Calculated properties

(101)-oriented α-cristobalite SiO$_2$ with a single-silanol surface concentration of 4.9 × 10¹⁴ cm⁻², C atom (bonded to 3 C and Sr; one of 10 alike) of intact adsorbed Sr(C5Me5)2, 0.61 nm⁻² coverage | r2SCAN ΔSCF on r2SCAN+rVV10 geometries (remark: not checked against measurements; at best metastable, as a reacted form is lower) | core-level C 1s binding-energy shift (relative to C bonded to 3 C and Sr in gaseous Sr(C5Me5)2): -0.68 eV | initial-state part of the C 1s shift (relative to C bonded to 3 C and Sr in gaseous Sr(C5Me5)2): -0.11 eV | final-state (screening) part of the C 1s shift (relative to C bonded to 3 C and Sr in gaseous Sr(C5Me5)2): -0.57 eV
NiSi$_2$ (space group No. 225), diffusion of interstitial iron | r²SCAN | Bader charge of Fe (in the lowest state): -0.75 e | magnetic moment of Fe (in the lowest state): 0 μB | relaxation volume (in the lowest state): 1.4 Å³ | shortest Fe-Si distance (in the lowest state): 2.30 Å | shortest Fe-Ni distance (in the lowest state): 2.78 Å
layered hexagonal (held flat) ZnO with Sc on 8.33% of the cation sites and compensating vacancies on 4.17% of the cation sites, stress-free, one quasi-random Zn42Sc4O48 cell | r2SCAN+rVV10 | lattice constant a: 3.426 Å | lattice constant c: 4.460 Å
In-Ga-Zn oxide (amorphous, 3:2:1 metal atomic ratio), O atom (bonded to 4 In; 3.00 Å from the defect) at an O vacancy (charge +2; the missing O was bonded to 3 In and 1 Ga; nearest metals In at 2.3 Å, In at 2.4 Å, Ga at 2.4 Å, In at 2.5 Å and Ga at 3.7 Å) | r²SCAN (remark: such values missed their lab check; a learned potential made the glass) | quadrupole coupling C_Q of ¹⁷O: -2.52 MHz | field-gradient asymmetry η: 0.70
ZrN (space group No. 225), mode I cleavage on (110), cleaved between atomic layers 1.62 Å apart, each surface terminated by both Zr and N | RPBE on rescaled r2SCAN geometries (remark: not checked against measurements) | relaxed work of separation (both faces together, in the 1×1 cell): 4.70 J/m² | rigid work of separation (both faces together, unrelaxed): 5.16 J/m² | peak traction (in rigid separation, estimated at r2SCAN's peak opening): 35.4 GPa
amorphous In-Zn oxide (In:Zn = 1:2), Zn atom (bonded to 3 O; to 4 O without the defect; 1.66 Å from the defect) at an O vacancy with one H 2.6 Å away (charge -1; as H on metal; the missing O was bonded to 2 In and 1 Zn; the metals nearest to the vacant site are Zn at 1.7 Å, In at 1.7 Å, In at 1.9 Å, In at 3.2 Å and Zn at 3.7 Å) | HSE06 on r2SCAN geometries (remark: such values missed their lab check; a learned potential made the glass; metals trap two of the electrons, and in HSE06 such forms are almost never as stable as charge +1) | quadrupole coupling C_Q of ⁶⁷Zn: -9.5 MHz
RuSi (space group No. 221), vanadium diffusion by exchange with a vacancy, Ru sublattice, paired with V_Ru, rich limits at the elemental references or the onset of spontaneous vacancy formation, other compounds not considered | RPBE on r2SCAN geometries (remark: the same calculation in r2SCAN missed its lab check; an upper bound; diffusion in real samples may be far faster) | activation energy of diffusion with equilibrium vacancies (Ru-rich): 4.19 eV | activation energy of diffusion with equilibrium vacancies (Si-rich): 3.72 eV
gaseous ZrClI, name: chloroiodozirconium | G0W0@ωB97X-D3(BJ)//ωB97X-D3(BJ) (remark: not checked against measurements) | binding energy of occupied level 1 (counted from the highest, with levels of like energy grouped): 7.6 eV | binding energy of occupied level 2 (counted from the highest, with levels of like energy grouped): 8.0 eV | binding energy of occupied level 3 (counted from the highest, with levels of like energy grouped): 10.1 eV | binding energy of occupied level 4 (counted from the highest, with levels of like energy grouped): 10.8 eV | binding energy of occupied level 5 (counted from the highest, with levels of like energy grouped): 12.0 eV | binding energy of occupied level 6 (counted from the highest, with levels of like energy grouped): 12.9 eV
pristine palladium (111) substrate, surface Pd atom (bonded to 9 Pd, and to Si of the adsorbate; 0.1 Å above the adsorbate-free surface's top heavy atom) beside reacted SiHMe3 (split into C3H9Si (on Pd) and H (on Pd)), 0.95 nm⁻² coverage | r2SCAN+rVV10 (remark: other products may be lower) | shortest bond length Pd-Pd: 2.74 Å | longest bond length Pd-Pd: 2.80 Å | bond length Pd-Si (to the adsorbate): 2.31 Å
bare θ-TaN(0001), ending in Ta, C atom (in C4H12NSi; bonded to 3 H and N; C-N 1.46 Å) of reacted SiMe2(NMe2)2 (split into C4H12NSi (on Ta) and C2H6N (on Ta)), 1.12 nm⁻² coverage | r2SCAN on r2SCAN+rVV10 geometries (remark: the surface is metastable, as it has a lower form; other products may be lower) | Bader charge of C (ground state): 0.36 e | Bader charge of C (with the core hole, counting its charge): -0.79 e | adsorbate's gain of Bader electrons with the core hole (which overstates the charge transfer): 0.60
In-Ga-Zn oxide (amorphous, 1:1:4 metal atomic ratio), metal with a share of the trapped electrons at an O vacancy holding one H (charge -1; with two electrons trapped on metals) | LAK ΔSCF on r2SCAN geometries (remark: not checked against measurements; a learned potential made the glass; without the cell's charged background, about 0.2 eV higher per unit of positive charge; some sites may ionize in a larger cell; some sites include a lasting rearrangement of the glass; most sites are probably less stable than at charge +1) | core-level Ga 2p binding-energy shift (relative to its element's mean in the defect-free film, mean over 7 sites where that is Ga): -0.54 eV | core-level Ga 2p binding-energy shift (relative to its element's mean in the defect-free film, lowest of 7 sites where that is Ga): -1.32 eV | core-level Ga 2p binding-energy shift (relative to its element's mean in the defect-free film, highest of 7 sites where that is Ga): 0.08 eV
m-ZrO$_2$, scandium–chlorine defect pair ($\mathrm{Sc_{Zr}}$–$\mathrm{Cl_{O}}$), charge +2, on the O site with 3 Zr at 2.05 to 2.16 Å, atom: Sc with 6 O at 2.00 to 2.34 Å and 1 Cl at 2.45 Å, part of the defect | PBEsol ΔSCF on r2SCAN geometries (remark: such values missed their lab check, which had only other elements) | core-level Sc 2p binding-energy shift (relative to Sc on Zr's site at charge -1): 0.52 eV
bilayer of BiTeCl (Cl-Bi-Te from the bottom) on BiTeCl (Te-Bi-Cl from the bottom) sliding from AbC AbC to AbC BcA stacking, bottom-up stacking notation, uppercase anions | DFT-LDA (remark: not checked against measurements) | lattice constant (fixed at the lone layer's): 4.183 Å | sliding barrier (out of AbC BcA stacking): 31.81 meV per unit cell | sliding barrier per area (out of AbC BcA stacking): 2.099 meV/Å² | sliding barrier (out of AbC AbC stacking): 16.91 meV per unit cell | peak interlayer shear stress (out of AbC BcA stacking): 427 MPa
AlCl₃ adsorbed on the mixed aluminum/nickel-terminated (110) face of NiAl already covered with 8.5 CO species per square nanometer, surface cell area 0.94 nm² | rev-vdW-DF2 (remark: this method missed its lab check on clean surfaces) | adsorption energy (negative if bound): -0.67 eV
an O dangling bond (backed by three Hf) with added H near the interface of amorphous HfO2 on monolayer WS2, 1.9 Å into the amorphous HfO2 from interface 1 | r2SCAN+rVV10 (remark: one site in one model; shallow levels aren't counted; a lower structure may be missing) | stable charge across the gap of monolayer WS2: 0.00 e
Sc(cyclo[C(CH2)CHCHCHCH])(MeCp)2 adsorbed on Sc/Si-terminated ScSi(010) (axes c < a < b) | rev-vdW-DF2 (remark: an adsorbate's ring lies on the surface, and has nearly left its metal) | longest C-C bond length within the adsorbate: 1.51 Å
the gas-phase ligand exchange IrCl(CO)3 + SiH3N(CH3)2 → Ir(N(CH3)2)(CO)3 + SiH3Cl | transition-state theory with Eckart tunneling on PW6B95-D3(BJ)//ωB97X-D3(BJ) (remark: not checked against measurements) | log10 of the rate constant in cm³ molecule⁻¹ s⁻¹ (100 °C, high-pressure limit): -22.1 | log10 of the rate constant in cm³ molecule⁻¹ s⁻¹ (200 °C, high-pressure limit): -20.8 | log10 of the rate constant in cm³ molecule⁻¹ s⁻¹ (300 °C, high-pressure limit): -20.0 | log10 of the rate constant in cm³ molecule⁻¹ s⁻¹ (400 °C, high-pressure limit): -19.4
Si(111):H (1 H per top Si), etch step (*Si)3SiH + OH(g) → (*Si)3Si• + H2O(g) (OH• taking H), periodic slab with a lateral area of 1.15 nm² | r2SCAN+rVV10 | change in the cell's outward dipole (after the step, with any gaseous product gone, from the surface before the step): 0.00 e Å
reaction Rh(EtCp)(chd)* → Rh(cyclo[C(CHCH3)CHCHCHCH])(chd)* + H* on Rh(211) precovered with 11.2 H per nm², 1.78 nm² cell, chd: 1,3-cyclohexadiene | RPBE//rev-vdW-DF2 | energy of the transition state relative to the gas-phase reactant: 1.10 eV
CHCHCCH(O)CH$_2$CH$_2$CC(ads) → CCHCCH(O)CH$_2$CH$_2$CC(ads) + H(ads) on the Ir(100) surface | optB88-vdW//rev-vdW-DF2 (remark: the same calculation in rev-vdW-DF2 missed its lab check) | activation barrier from the adsorbed reactant: 1.10 eV
the aqueous equilibrium [Mo(OH)4(H2O)2] + C2H2O4 ⇌ [Mo(C2O4)(OH)2(H2O)2] + 2 H2O, ligand, in any protonation state: oxalate | r2SCAN-D4/SMD//B3LYP-D4 with no outer waters (remark: not checked against measurements, and ωB97M-V/SMD's mean absolute error on binding constants is 9.3 log units) | log10 of the equilibrium constant at 25 °C: 14.4
pre-reaction adduct of Mo(N(CH$_3$)$_2$)4 and HCOOH on the gas-phase protolysis path yielding Mo(N(CH$_3$)$_2$)3(HCOO) + HN(CH$_3$)$_2$, in the singlet electronic state | ωB97X-D3(BJ) | H-N distance (bond that the reaction forms): 1.66 Å | H-N Mayer bond order (bond that the reaction forms): 0.14
InMe3 adsorbed on fluorinated anatase TiO2(001), with 4.7 terminal F per nm², undissociated, 0.78 molecules/nm² | HSE06-D3//r2SCAN+rVV10 (remark: not checked against measurements; the real surface's reconstruction is left out; a bond of the surface opens) | adsorption energy (negative if bound): -1.04 eV
perovskite-type BaZrO$_3$ in which magnesium replaces 1 of the barium atoms in 8 formula units, stress-free, space group Amm2 | r2SCAN+rVV10 (remark: not checked against measurements) | effective coordination number of Mg: 5 | largest displacement of Mg from its ideal site: 1.16 Å | mean bond length of Zr: 2.102 Å | shortest bond of Zr: 2.034 Å | effective coordination number of Zr: 5.9 | largest displacement of Zr from its ideal site: 0.14 Å
amorphous In-Zn-O with In:Zn = 1:1, O atom (neighbours In at 2.08 Å (which has 6 O), In at 2.15 Å (6 O), In at 2.17 Å (6 O), In at 2.59 Å (6 O)), quenched, defect-free, sample ID 5, 1 eV broadening applied, energy calibrant: measured ZnO peak | r2SCAN with a full core hole (remark: not checked against measurements; a learned potential made the glass) | peak cross-section of the O K-edge absorption (1st of 4 peaks): 0.80 Mb | peak cross-section of the O K-edge absorption (2nd of 4 peaks): 0.93 Mb | peak cross-section of the O K-edge absorption (3rd of 4 peaks): 0.32 Mb | peak cross-section of the O K-edge absorption (4th of 4 peaks): 0.34 Mb
SiH(CH$_3$)$_3$* dissociating to Si(CH$_3$)$_3$* + H* on Ru(0001) at 3.1 Me-amd/nm², 1.59 nm² cell, Me-amd: N,N'-dimethylacetamidinate | r2SCAN+rVV10//rev-vdW-DF2 (remark: the same calculation in rev-vdW-DF2 missed its lab check on clean surfaces' barriers; the barrier may be too high, as the path starts above the reactants' lowest state) | activation barrier from the adsorbed reactant: 0.90 eV | energy of the transition state relative to the gas-phase reactant: 0.48 eV
thermally activated ALD of MoSi$_2$ on the silicon-terminated (10-11) plane of its hexagonal form, dosing MoBr$_4$ and then SiH$_2$I$_2$, doses: 10 Pa for 2 s then 100 Pa for 10 s, with 5 s purges | a mean-field microkinetic model on optB88-vdW//rev-vdW-DF2 (worse than guessing on published processes) (remark: this model missed its lab check; growth from the precursor alone may be false; some by-products' volatility is assumed; saturation is unsure, as dense layers rebuild the surface; no growth of MoSi2, with solid MoBr2 favoured; that may be false, as this functional puts deposition too far uphill) | net Mo growth per cycle (100 °C): 0.019 atoms/nm² | net Si growth per cycle (100 °C): 0.00 atoms/nm²
hexagonal InN, lithium in an interstitial position ($\mathrm{Li_{i}}$) | HSE06 + a hydrogenic model with r2SCAN's band mass (remark: an unsure finite-size correction; a lower state may be missing; this method missed its lab check) | transition level above valence band (+1/0): 0.68 eV | transition level below conduction band (+1/0): 0.00 eV
MoC (space group P-6m2), Os migration by the vacancy mechanism, on C's site, paired with a vacancy of C | optB86b-vdW on r2SCAN geometries (remark: the same calculation in r2SCAN missed its lab check) | activation energy of diffusion at a fixed vacancy concentration: 1.77 eV
vacancy-compensated Ga-doped Pca2₁ ZrO$_2$, Ga on 6.25% of cation sites and vacancies on 1.56% of O sites, (001)-oriented film at +1% epitaxial strain, biaxial, one Zr$_{30}$Ga$_2$O$_{63}$ special quasirandom structure, uniform switching through the Pbcm phase, oxygen ions passing through the cation planes | DFT-LDA (remark: the same calculation in r2SCAN+rVV10 missed its lab check; real films switch at far lower fields) | intrinsic coercive field from the path's steepest slope (forward): 15.6 MV/cm | intrinsic coercive field from the path's steepest slope (backward): 13.7 MV/cm
WC (space group No. 187), WC-type, (11-22)[-1-123] shear, other stress components relaxed | r²SCAN | shortest W-C distance (among the unstrained crystal's neighbours, at the highest stress): 2.16 Å | longest W-C distance (among the unstrained crystal's neighbours, at the highest stress): 2.36 Å
zinc-blende GaAs (space group F-43m), Pt on Ga's site, charge -2, spin 1/2, about Cs symmetry, nucleus: Pt with 4 As at 2.41 to 2.42 Å, part of the defect and with the most spin | PBEsol on HSE06 geometries | net spin on the atom (in its Voronoi cell): 0.329 electrons